First-principles data

compound, space group, system, theory, remark, result
La2SrGeO6, No. 33, without spin polarization, r²SCAN+U, -, energy of formation -3.1 eV per atom
Y5Mo2O12, C2/m, -, r²SCAN+rVV10, -, energy of formation -3.4 eV per atom
RuCuBaO5, No. 131, -, a test of r²SCAN's magnetic order (no splitting calculated), not an altermagnet, mean altermagnetic splitting in HSE06 0.000 eV
CuFeO3, P63/mmc, -, r²SCAN+U, -, density 5.36 g/cm³; energy above competing phases 186 meV/atom